Calculated properties

* Ni7AgIn4 [Imm2], at 7.5 GPa: DFT (PBEsol) cell volume per atom 13.5 Å³/atom